[DFT-HSE06] diamond cubic Si [Fd-3m], interstitial Zr, charge +1, spin 3/2, about Td symmetry, nucleus: Si with 4 Si at 2.35 to 2.36 Å, 6.1 Å from the atom with the most spin, mean of 24 alike (remark: the isotropic part lacks core polarization): smallest-magnitude principal value of the ²⁹Si hyperfine tensor = -2.17 MHz, ²⁹Si hyperfine parameter A2 (principal values ordered by magnitude) = -2.32 MHz, ²⁹Si A-tensor eigenvalue of greatest magnitude = -3.06 MHz
[DFT-HSE06] beta-Si3N4 [P63/m], C on Si's site, charge -1, spin 1/2, about C1 symmetry, nucleus: Si with 4 N at 1.72 to 1.79 Å, 3.0 Å from the atom with the most spin (remark: this charge is never the stable one; the isotropic part lacks core polarization): smallest-magnitude principal value of the ²⁹Si hyperfine tensor = -61.3 MHz, ²⁹Si hyperfine parameter A2 (principal values ordered by magnitude) = -61.6 MHz, ²⁹Si A-tensor eigenvalue of greatest magnitude = -73.3 MHz
[DFT-HSE06] alpha-quartz silica, substitutional chromium on the silicon site (Cr_Si), charge -1, spin 3/2, about C2 symmetry, nucleus: Si with 4 O at 1.58 to 1.63 Å, 3.16 Å from the atom with the most spin, mean of 2 alike (remark: the isotropic part lacks core polarization): smallest-magnitude principal value of the ²⁹Si hyperfine tensor = -6.04 MHz, ²⁹Si hyperfine parameter A2 (principal values ordered by magnitude) = -6.78 MHz, ²⁹Si A-tensor eigenvalue of greatest magnitude = -9.02 MHz
[DFT-HSE06] 4H-silicon carbide, oxygen–oxygen defect pair (O_C–O_C), 4H polytype, charge +1, spin 1/2, on the hexagonal site of C and the hexagonal site of C, about C1 symmetry, nucleus: Si with 3 C at 1.87 to 1.88 Å, with the most spin (remark: this charge is never the stable one; the isotropic part lacks core polarization): smallest-magnitude principal value of the ²⁹Si hyperfine tensor = -289 MHz, ²⁹Si hyperfine parameter A2 (principal values ordered by magnitude) = -293 MHz, ²⁹Si A-tensor eigenvalue of greatest magnitude = -436 MHz
[DFT-HSE06] Si2N2O [Cmc21], Sb on Si's site, charge 0, spin 1/2, about C1 symmetry, nucleus: Si with 1 O at 1.63 Å and 3 N at 1.69 to 1.72 Å, 3.07 Å from the atom with the most spin (remark: the isotropic part lacks core polarization): smallest-magnitude principal value of the ²⁹Si hyperfine tensor = 6.68 MHz, ²⁹Si hyperfine parameter A2 (principal values ordered by magnitude) = 8.76 MHz, ²⁹Si A-tensor eigenvalue of greatest magnitude = 9.48 MHz
[DFT-HSE06] zinc-blende SiGe [F-43m], B on Ge's site next to a vacancy of Si, an ordered alloy, charge 0, spin 1/2, about Cs symmetry, nucleus: Si with 4 Ge at 2.39 to 2.43 Å, 5.95 Å from the atom with the most spin, mean of 2 alike (remark: the isotropic part lacks core polarization): smallest-magnitude principal value of the ²⁹Si hyperfine tensor = -15.4 MHz, ²⁹Si hyperfine parameter A2 (principal values ordered by magnitude) = -15.9 MHz, ²⁹Si A-tensor eigenvalue of greatest magnitude = -27.7 MHz